Relaxed structures from a DFT study of interstitial Si at the C core of the Lomer edge dislocation in SiC (F-43m)

They can include metastable forms and reference structures, such as a clean host or a free molecule. Learned potentials proposed many of the starting structures, and made any amorphous part.

The defect in the dipole's cell (C280Si281, charge +2), relaxed in r2SCAN:
561
Lattice="15.3561 -15.482 -1.5404 15.3562 15.482 1.5401 0 0 12.3218" pbc="T T T"
Si 15.333 -13.808 0.008
C 13.921 -12.655 0.014
C 16.979 -12.721 0.003
Si 15.746 -9.392 0.005
Si 18.826 -9.437 -0.006
Si 12.725 -9.331 0.015
Si 9.72 -9.231 0.017
C 20.424 -8.351 -0.014
C 14.263 -8.277 0.009
C 17.307 -8.305 0
C 8.181 -8.217 0.012
C 11.257 -8.226 0.012
Si 6.646 -5.172 0.008
Si 9.717 -5.171 0.008
Si 12.721 -5.08 0.007
Si 15.713 -4.994 0.003
Si 18.798 -4.952 -0.004
Si 21.937 -4.884 -0.021
Si 25.104 -4.871 -0.014
C 8.181 -4.184 0.007
C 5.177 -4.066 0.006
C 11.186 -4.067 0.006
C 14.148 -3.913 0.004
C 17.195 -3.865 -0.001
C 20.315 -3.794 -0.009
C 26.753 -3.781 0.011
C 23.519 -3.691 -0.035
Si 7.039 -1.044 0.005
Si 9.334 -1.045 0.005
Si 4.191 -0.677 0.005
Si 12.186 -0.682 0.003
Si 1.149 -0.576 0.009
Si 15.231 -0.587 0.002
Si 18.329 -0.521 -0.001
Si 28.76 -0.503 0.029
Si 21.519 -0.374 0
Si 25.529 -0.372 0.053
C 15.09 -14.894 1.548
Si 14.089 -11.551 1.543
Si 17.142 -11.617 1.534
C 18.765 -10.557 1.532
C 15.672 -10.485 1.541
Si 8.18 -7.197 1.549
Si 11.26 -7.197 1.549
Si 14.274 -7.202 1.545
Si 17.314 -7.192 1.537
Si 20.416 -7.21 1.524
Si 23.528 -7.206 1.525
C 6.635 -6.189 1.547
C 9.724 -6.189 1.548
C 12.764 -6.13 1.546
C 15.772 -6.09 1.541
C 18.851 -6.079 1.533
C 21.964 -6.048 1.512
Si 8.183 -3.181 1.546
Si 5.252 -3.023 1.546
Si 11.115 -3.024 1.546
Si 14.024 -2.827 1.543
Si 17.072 -2.764 1.54
Si 20.224 -2.676 1.534
Si 23.499 -2.553 1.52
C 6.768 -2.053 1.545
C 9.597 -2.054 1.545
C 3.933 -1.759 1.545
C 12.433 -1.763 1.544
C 15.446 -1.675 1.542
C 18.536 -1.617 1.538
C 21.745 -1.491 1.535
Si 6.244 1.436 1.541
Si 10.132 1.433 1.541
Si 3.063 1.603 1.543
Si 13.312 1.596 1.542
Si 16.398 1.659 1.541
Si 19.417 1.75 1.542
C 8.181 2.41 1.538
C 4.785 2.657 1.539
C 11.583 2.657 1.54
C 14.747 2.758 1.542
C 17.799 2.825 1.542
C 20.687 3.034 1.548
Si 6.616 5.951 1.531
Si 9.744 5.952 1.533
Si 12.892 6.044 1.539
Si 15.973 6.084 1.544
Si 18.983 6.155 1.546
C 8.179 7.121 1.526
C 11.288 7.143 1.534
C 14.409 7.182 1.545
C 17.445 7.216 1.544
C 20.458 7.258 1.55
Si 18.999 10.402 1.547
Si 12.914 10.536 1.55
Si 16.005 10.492 1.547
C 14.522 11.628 1.548
C 17.57 11.575 1.546
C 12.666 -10.396 1.557
Si 26.829 -2.664 1.562
C 28.536 -1.605 1.554
C 25.311 -1.493 1.578
Si 27.653 1.757 1.569
Si 22.237 2.068 1.554
Si 24.821 2.06 1.574
C 26.377 3.025 1.561
C 23.536 3.296 1.561
Si 21.997 6.253 1.555
Si 21.919 -4.91 3.05
C 23.488 -3.737 3.027
Si 15.387 -13.773 3.059
C 17.01 -12.704 3.077
C 13.962 -12.63 3.088
Si 15.755 -9.383 3.074
Si 18.826 -9.441 3.07
Si 12.729 -9.324 3.087
Si 9.718 -9.221 3.092
C 20.418 -8.362 3.063
C 14.268 -8.274 3.084
C 17.311 -8.303 3.074
C 8.179 -8.211 3.09
C 11.259 -8.222 3.09
Si 6.646 -5.172 3.087
Si 9.717 -5.171 3.087
Si 12.721 -5.081 3.086
Si 15.711 -4.996 3.081
Si 18.791 -4.958 3.074
Si 25.093 -4.884 3.068
C 8.181 -4.185 3.086
C 5.176 -4.066 3.086
C 11.185 -4.068 3.086
C 14.147 -3.914 3.083
C 17.191 -3.868 3.079
C 20.306 -3.804 3.07
C 26.739 -3.779 3.103
Si 7.039 -1.045 3.084
Si 9.334 -1.046 3.085
Si 4.192 -0.677 3.083
Si 12.185 -0.682 3.083
Si 1.149 -0.575 3.083
Si 15.228 -0.587 3.082
Si 18.324 -0.521 3.079
Si 28.752 -0.502 3.083
Si 21.511 -0.38 3.08
C 5.905 0.378 3.083
C 10.467 0.375 3.082
C 2.814 0.52 3.085
C 13.56 0.514 3.082
C 16.642 0.573 3.081
C 19.735 0.665 3.081
C 27.334 0.665 3.133
C 22.7 1.045 3.099
C 24.336 1.031 3.107
Si 8.184 3.581 3.076
Si 4.916 3.766 3.075
Si 11.457 3.763 3.079
Si 14.592 3.851 3.081
Si 17.639 3.915 3.082
Si 20.591 4.09 3.087
Si 26.466 4.071 3.108
Si 23.539 4.251 3.109
C 6.595 4.788 3.072
C 9.771 4.79 3.075
C 12.957 4.928 3.08
C 16.052 4.993 3.083
C 19.04 5.102 3.085
C 22.011 5.242 3.098
C 25.066 5.239 3.102
Si 11.286 8.285 3.076
Si 14.4 8.292 3.086
Si 17.44 8.281 3.086
Si 20.455 8.282 3.088
C 12.858 9.418 3.088
C 15.939 9.402 3.086
C 18.951 9.355 3.087
C 9.732 9.456 3.066
Si 14.647 12.729 3.089
Si 17.7 12.659 3.086
C 16.276 13.817 3.087
Si 25.48 -0.411 3.152
C 15.239 -14.848 4.611
Si 17.158 -11.609 4.617
Si 14.128 -11.505 4.607
C 18.775 -10.554 4.617
C 15.698 -10.465 4.617
C 12.678 -10.385 4.63
Si 8.179 -7.195 4.629
Si 11.26 -7.197 4.629
Si 14.273 -7.203 4.624
Si 17.308 -7.196 4.617
Si 20.403 -7.224 4.6
Si 23.515 -7.217 4.605
C 6.634 -6.188 4.628
C 9.724 -6.189 4.628
C 12.763 -6.13 4.626
C 15.769 -6.092 4.621
C 18.841 -6.086 4.612
C 21.939 -6.074 4.584
Si 8.184 -3.182 4.626
Si 5.255 -3.025 4.625
Si 11.115 -3.026 4.625
Si 14.019 -2.829 4.624
Si 17.06 -2.767 4.619
Si 20.197 -2.685 4.613
Si 23.434 -2.633 4.568
C 6.771 -2.054 4.625
C 9.598 -2.056 4.624
C 3.941 -1.758 4.626
C 12.43 -1.763 4.624
C 15.438 -1.674 4.622
C 18.518 -1.618 4.619
C 28.558 -1.576 4.641
C 21.709 -1.501 4.615
Si 6.258 1.439 4.619
Si 10.131 1.434 4.621
Si 3.09 1.611 4.617
Si 13.308 1.598 4.621
Si 16.389 1.662 4.62
Si 19.401 1.759 4.616
Si 27.711 1.797 4.633
Si 22.22 2.074 4.63
C 8.183 2.411 4.618
C 4.8 2.661 4.618
C 11.581 2.658 4.62
C 14.742 2.759 4.621
C 17.789 2.829 4.62
C 20.676 3.04 4.625
Si 6.615 5.946 4.61
Si 9.743 5.948 4.614
Si 12.892 6.043 4.62
Si 15.972 6.084 4.624
Si 18.983 6.155 4.626
Si 21.996 6.256 4.633
C 8.177 7.112 4.606
C 11.288 7.138 4.617
C 14.407 7.182 4.625
C 17.445 7.215 4.626
C 20.456 7.26 4.629
Si 18.997 10.402 4.626
Si 12.905 10.54 4.631
Si 16.002 10.493 4.627
C 14.516 11.63 4.629
C 17.569 11.574 4.626
Si 26.776 -2.663 4.656
C 25.171 -1.598 4.66
Si 24.816 1.988 4.673
C 26.372 2.995 4.665
C 23.552 3.267 4.653
Si 29.036 -0.425 6.048
Si 21.882 -4.948 6.121
C 23.41 -3.808 6.082
Si 21.418 -0.36 6.15
C 9.719 9.447 6.149
Si 15.421 -13.764 6.169
C 17.03 -12.701 6.167
C 14.068 -12.533 6.191
Si 15.758 -9.381 6.167
Si 18.829 -9.439 6.159
Si 12.732 -9.321 6.171
Si 9.719 -9.217 6.172
C 20.42 -8.357 6.153
C 14.27 -8.273 6.167
C 17.313 -8.302 6.162
C 8.179 -8.21 6.17
C 11.261 -8.222 6.17
Si 6.646 -5.173 6.168
Si 9.716 -5.172 6.168
Si 12.717 -5.083 6.167
Si 15.702 -4.999 6.162
Si 18.773 -4.964 6.152
Si 25.044 -4.906 6.153
C 8.181 -4.185 6.167
C 5.177 -4.066 6.167
C 11.183 -4.069 6.167
C 14.14 -3.915 6.164
C 17.176 -3.87 6.159
C 20.275 -3.812 6.15
C 26.726 -3.801 6.178
Si 7.05 -1.047 6.165
Si 9.338 -1.049 6.165
Si 4.228 -0.676 6.163
Si 12.18 -0.681 6.163
Si 1.247 -0.568 6.157
Si 15.214 -0.585 6.161
Si 18.289 -0.517 6.156
C 5.926 0.381 6.162
C 10.466 0.376 6.162
C 2.867 0.53 6.164
C 13.553 0.515 6.162
C 16.625 0.577 6.16
C 19.694 0.674 6.153
C 24.259 0.941 6.213
C 22.616 1.067 6.183
Si 8.186 3.581 6.157
Si 4.924 3.768 6.158
Si 11.456 3.763 6.16
Si 14.591 3.851 6.162
Si 17.638 3.916 6.163
Si 20.592 4.09 6.168
Si 26.47 4.099 6.168
Si 23.54 4.258 6.176
C 6.598 4.789 6.155
C 9.77 4.789 6.157
C 12.957 4.927 6.161
C 16.052 4.993 6.164
C 19.04 5.101 6.167
C 22.011 5.244 6.173
C 25.064 5.253 6.174
Si 11.281 8.28 6.158
Si 14.4 8.289 6.165
Si 17.438 8.282 6.167
Si 20.454 8.283 6.168
C 12.856 9.414 6.167
C 15.936 9.405 6.168
C 18.949 9.356 6.167
Si 14.654 12.726 6.162
Si 17.708 12.656 6.164
C 16.29 13.822 6.17
Si 24.634 -0.894 6.348
C 27.703 0.848 6.271
Si 23.169 -2.526 7.478
Si 27.215 -0.253 7.584
C 15.16 -14.866 7.714
Si 17.157 -11.609 7.713
Si 14.132 -11.497 7.745
C 18.774 -10.553 7.703
C 15.701 -10.459 7.723
C 12.679 -10.381 7.715
Si 8.179 -7.196 7.711
Si 11.26 -7.198 7.711
Si 14.273 -7.203 7.709
Si 17.309 -7.194 7.704
Si 20.407 -7.214 7.696
Si 23.515 -7.213 7.693
C 6.635 -6.188 7.709
C 9.724 -6.189 7.71
C 12.763 -6.131 7.708
C 15.768 -6.091 7.705
C 18.841 -6.082 7.698
C 21.949 -6.052 7.685
Si 8.185 -3.183 7.707
Si 5.261 -3.026 7.707
Si 11.112 -3.027 7.707
Si 14.009 -2.829 7.704
Si 17.03 -2.767 7.699
Si 26.879 -2.781 7.728
Si 20.109 -2.684 7.692
C 6.774 -2.053 7.706
C 9.597 -2.056 7.707
C 3.95 -1.756 7.705
C 12.424 -1.763 7.704
C 15.421 -1.673 7.702
C 18.469 -1.614 7.696
C 21.54 -1.485 7.686
C 28.627 -1.506 7.695
Si 6.266 1.44 7.703
Si 10.131 1.433 7.702
Si 3.108 1.614 7.705
Si 13.308 1.597 7.703
Si 16.389 1.662 7.702
Si 19.404 1.758 7.701
Si 24.829 2.013 7.71
Si 27.862 2.031 7.719
Si 22.225 2.08 7.715
C 8.185 2.41 7.7
C 4.808 2.662 7.702
C 11.581 2.658 7.701
C 14.742 2.759 7.703
C 17.791 2.828 7.703
C 20.679 3.041 7.714
C 26.391 3.036 7.715
C 23.56 3.278 7.714
Si 6.614 5.947 7.695
Si 9.742 5.948 7.697
Si 12.892 6.041 7.702
Si 15.973 6.082 7.705
Si 18.983 6.155 7.708
Si 21.996 6.258 7.71
C 8.174 7.113 7.692
C 11.287 7.137 7.699
C 14.408 7.18 7.705
C 17.445 7.214 7.707
C 20.455 7.26 7.708
Si 18.999 10.401 7.707
Si 12.909 10.522 7.707
Si 16.004 10.493 7.708
C 14.513 11.642 7.713
C 17.571 11.575 7.707
C 25.792 -1.28 7.778
C 23.501 -3.62 9.147
C 16.995 -12.713 9.248
Si 18.827 -9.437 9.244
C 20.421 -8.354 9.237
C 17.312 -8.299 9.249
Si 6.647 -5.173 9.25
Si 12.718 -5.083 9.249
Si 15.705 -4.998 9.245
Si 18.782 -4.959 9.239
Si 21.918 -4.871 9.202
Si 25.076 -4.859 9.208
C 8.181 -4.186 9.249
C 5.179 -4.066 9.248
C 11.184 -4.069 9.248
C 14.142 -3.915 9.245
C 17.182 -3.867 9.241
C 20.285 -3.798 9.231
Si 7.045 -1.046 9.246
Si 9.336 -1.047 9.246
Si 4.212 -0.676 9.246
Si 12.182 -0.681 9.244
Si 15.22 -0.585 9.243
Si 18.305 -0.518 9.239
Si 21.462 -0.374 9.235
C 5.916 0.38 9.243
C 10.467 0.376 9.243
C 2.84 0.526 9.244
C 13.556 0.515 9.243
C 16.634 0.576 9.242
C 19.72 0.668 9.241
C 27.48 0.729 9.186
C 22.687 1.04 9.248
Si 8.186 3.581 9.241
Si 4.923 3.768 9.243
Si 11.457 3.762 9.242
Si 14.592 3.85 9.244
Si 17.64 3.915 9.245
C 6.598 4.789 9.239
C 9.77 4.789 9.239
C 12.958 4.926 9.242
C 16.053 4.992 9.245
C 19.04 5.101 9.249
C 22.01 5.246 9.248
Si 11.281 8.279 9.239
Si 14.403 8.285 9.246
Si 17.44 8.281 9.247
Si 20.455 8.282 9.249
C 9.717 9.449 9.233
C 12.859 9.411 9.248
C 15.938 9.403 9.247
C 18.951 9.356 9.247
Si 14.708 12.739 9.239
Si 17.724 12.656 9.247
C 16.314 13.832 9.244
Si 15.366 -13.787 9.27
C 13.946 -12.639 9.252
Si 15.757 -9.38 9.26
Si 12.729 -9.321 9.259
Si 9.718 -9.22 9.257
C 14.268 -8.273 9.252
C 8.179 -8.212 9.252
C 11.258 -8.221 9.253
Si 9.716 -5.173 9.25
C 26.762 -3.801 9.265
Si 1.204 -0.571 9.251
C 24.332 1.03 9.272
Si 20.592 4.092 9.252
Si 26.471 4.105 9.26
Si 23.54 4.264 9.25
C 25.065 5.255 9.254
Si 28.937 -0.465 9.354
Si 25.413 -0.424 9.37
Si 23.466 -2.548 10.745
C 15.087 -14.897 10.789
Si 14.082 -11.555 10.803
Si 17.136 -11.621 10.79
C 18.762 -10.559 10.781
C 15.668 -10.488 10.791
C 12.669 -10.389 10.794
Si 8.18 -7.199 10.794
Si 11.259 -7.199 10.794
Si 14.272 -7.202 10.792
Si 17.313 -7.191 10.786
Si 20.419 -7.2 10.769
Si 23.527 -7.197 10.766
C 6.636 -6.189 10.791
C 9.724 -6.19 10.791
C 12.763 -6.13 10.79
C 15.771 -6.09 10.787
C 18.849 -6.077 10.78
C 21.973 -6.022 10.755
Si 8.184 -3.182 10.788
Si 5.255 -3.024 10.788
Si 11.115 -3.025 10.788
Si 14.022 -2.828 10.785
Si 17.067 -2.765 10.781
Si 20.212 -2.676 10.773
Si 26.842 -2.67 10.802
C 6.771 -2.053 10.787
C 9.598 -2.055 10.787
C 3.939 -1.758 10.785
C 12.432 -1.763 10.785
C 15.443 -1.674 10.782
C 18.529 -1.615 10.777
C 28.563 -1.593 10.797
C 21.732 -1.485 10.771
C 25.309 -1.508 10.839
Si 6.251 1.438 10.784
Si 10.132 1.433 10.783
Si 3.078 1.607 10.789
Si 13.311 1.596 10.784
Si 16.395 1.66 10.784
Si 19.412 1.753 10.785
Si 27.692 1.796 10.813
Si 22.236 2.067 10.794
Si 24.822 2.066 10.818
C 8.182 2.41 10.781
C 4.792 2.658 10.782
C 11.582 2.657 10.782
C 14.745 2.758 10.784
C 17.797 2.826 10.784
C 20.687 3.034 10.788
C 26.384 3.023 10.784
C 23.537 3.296 10.792
Si 6.615 5.948 10.778
Si 9.742 5.949 10.778
Si 12.893 6.042 10.782
Si 15.974 6.082 10.786
Si 18.984 6.155 10.789
Si 21.996 6.256 10.791
C 8.176 7.116 10.775
C 11.288 7.139 10.779
C 14.409 7.18 10.786
C 17.446 7.215 10.787
C 20.456 7.26 10.789
Si 19.002 10.4 10.788
Si 12.926 10.519 10.793
Si 16.009 10.495 10.783
C 14.521 11.649 10.778
C 17.575 11.576 10.786
C 5.903 0.377 12.324
C 10.468 0.375 12.324
C 2.812 0.519 12.325
C 13.562 0.513 12.324
C 16.646 0.573 12.323
C 19.741 0.664 12.321
C 27.342 0.671 12.324
C 22.711 1.049 12.333
C 24.351 1.048 12.348
Si 8.183 3.58 12.32
Si 4.913 3.765 12.322
Si 11.457 3.763 12.322
Si 14.594 3.85 12.324
Si 17.642 3.913 12.326
Si 20.595 4.087 12.33
Si 26.472 4.084 12.343
Si 23.533 4.264 12.339
C 6.593 4.787 12.318
C 9.77 4.789 12.318
C 12.959 4.926 12.322
C 16.054 4.992 12.326
C 19.043 5.099 12.328
C 22.007 5.248 12.332
C 25.066 5.244 12.333
Si 11.284 8.289 12.314
Si 14.405 8.287 12.327
Si 17.44 8.283 12.326
Si 20.457 8.281 12.331
C 12.865 9.413 12.329
C 15.938 9.406 12.324
C 18.952 9.355 12.329
C 9.724 9.473 12.301
Si 14.668 12.723 12.337
Si 17.709 12.658 12.329
C 16.288 13.822 12.325
